DFT results

1. 4H-carborundum, substitutional Sc impurity at the Si site paired with an interstitial F atom, 4H, q = +1, Cs symmetry: HSE06 at r²SCAN's lattice d(F–C) at the defect 1.441 Å
2. cubic carbon (Fd3̄m), substitutional F impurity, charge state -1, C_3v symmetry: DFT-r2SCAN d(F–C) at the defect 1.327 Å, net spin magnetic moment 2 Bohr magnetons